First-principles data

Formula	Symmetry	Functional	DOS within ~0.4 eV of EF [states/eV per atom]	Shear modulus (VRH average) [GPa]	Polycrystalline Young's modulus (Hill) [GPa]	Highest Γ-point phonon frequency of the simulation cell [1/cm]	ΔH_mix from the Fm-3m end members Pt and Rh [meV atom⁻¹]	VRH Poisson's ratio
Rh3Pt	Pm-3m	GGA-PBEsol	1.487	155.5	396.9	234.1	-15.86	0.277